Calculated properties

With HSE06 on r2SCAN+rVV10 geometries, we obtain for wurtzite AlN with 25% Sc on the cation sublattice ((0001) layer under equibiaxial strain of 0%, one Al36Sc12N48 special quasi-random cell, domain-wall-free polarity inversion through the h-BN-like layered structure) a calculated bandgap (at the transition state) of 2.80 eV. With HSE06 on r2SCAN+rVV10 geometries, we obtain for anatase TiO2 with 2 Al for Ti and 2 F for O in 8 formula units (lowest arrangement found, stress-free, space group P2221) (remark: not checked against measurements) a calculated bandgap of 3.71 eV. Calculations on (Y, F) co-doped rutile TiO2 with 1 Y replacing Ti and 1 F replacing O in 16 formula units (space group Cm, lowest-energy configuration sampled, fully relaxed at zero pressure) with PBEsol (remark: not checked against measurements; the rutile cell can't hold a distortion that may lower it) yield a calculated bandgap of 1.99 eV. Calculations on a bilayer heterojunction with a MoS2 top layer and a polar CuGaP2Se6 bottom layer (2×2 on 1×1 supercell, polar layer strained to match, polarization pointing away from MoS2, which sits on the Cu-free side) with HSE06 on r2SCAN+rVV10 geometries (remark: not checked against measurements) yield a calculated bandgap of 1.83 eV. Calculations on polar o-HfO2 with 12.5% of the cations replaced by Ti ((111) thin film under +2% biaxial strain, one quasirandom Hf28Ti4O64 supercell) with HSE06 on r2SCAN+rVV10 geometries (remark: not checked against measurements) yield a calculated bandgap (counting any defect levels) of 4.63 eV. With HSE06 on r2SCAN+rVV10 geometries, we obtain for antipolar o-Hf0.5Zr0.5O2 (Pbca) with 6.25% Ga cation substitution compensated by 1.56% vacancies on the O sublattice (Hf15Zr15Ga2O63 SQS supercell, one configuration, matched to the polar phase's (111) plane at 0% biaxial strain, own lowest-energy orientation) (remark: not checked against measurements) a calculated bandgap (counting any defect levels) of 5.27 eV. With HSE06 on r2SCAN+rVV10 geometries, we obtain for scandium-doped GaN, hexagonal BN-like polymorph with planarity enforced, 25% cation-site doping (+3% biaxial strain relative to the wurtzite phase's (0001) plane, one Ga36Sc12N48 SQS cell) (remark: this method missed its lab check) a calculated bandgap (counting any defect levels) of 2.90 eV. Calculations on a bilayer of PtSSe (S-Pt-Se from the bottom) on H-MoTe2 in AbA CbA stacking (sites lettered from the bottom, anions in capitals, strained to a common lattice) with HSE06 on r2SCAN+rVV10 geometries (remark: not checked against measurements) yield a calculated bandgap of 0.90 eV.